Simulation summary

SevenNet-0 (machine-learned potential) predicts that KNa2TlBrCl3 in Pm (+3% biaxial strain in the (001) plane) has a lowest zone-center optical phonon frequency (negative if imaginary) of 40.28 cm-1.